First-principles data

| Compound | Theory | Remark | Breaking Cu-I bond distance at the TS [Å] | Al-I bond length in the transition state (forming bond) [Å] | abs(ν_imag) at the TS, rigid slab [cm-1] | Transition-state net Bader charge of the adsorbate [e] | ΔZPE‡ (forward) [eV] |
|---|---|---|---|---|---|---|---|
| surface reaction Al(N(CH3)2)3(ads) + CuI(ads) → Al(N(CH3)2)3I(ads) + Cu(ads) on θ-CuAl2(001) with Al termination | rev-vdW-DF2 | the saddle is only one stage's, and another may be higher; DFT didn't follow the whole path | 2.52 | 3.38 | 81 | -1.91 | 0.00 |